First-principles data

According to rev-vdW-DF2, In5N3As2 (R3m) (remark: doubtful: it includes the strain energy of another functional's geometry) has an E_form of 0.13 eV/atom.
At the SevenNet-l3i5 (machine-learned potential) level, YAgSi (P-6m2) shows a Voigt–Reuss–Hill shear modulus of 39.01 GPa, a Young's modulus (Voigt–Reuss–Hill average) of 100.5 GPa, a single-crystal elastic constant C11 of 163.1 GPa, a single-crystal elastic constant C12 of 70.80 GPa, a single-crystal elastic constant C13 of 55.77 GPa and a single-crystal elastic constant C33 of 78.91 GPa.
According to LDA (VWN), HfSeTe (P3m1) (+2% equibiaxial strain in (0001)) has an electronic density of states near the Fermi level (within about 0.2 eV) of 0.136 states/eV per atom.
At the r²SCAN level, magnesium nitride (R-3c) (-0.5% uniaxial deformation along [0001]) shows a lowest zone-centre optic mode frequency (negative when imaginary) of 231.2 cm⁻¹, a lattice thermal conductivity (κ_xx + κ_yy + κ_zz)/3 at 300 K of 16.86 W/mK, an in-plane (⊥ c) lattice thermal conductivity at 300 K of 16.39 W/mK, a phonon thermal conductivity along the c-axis at 300 K of 17.80 W/mK and a κ_l,avg (300 K, no isotope scattering) of 17.67 W/mK.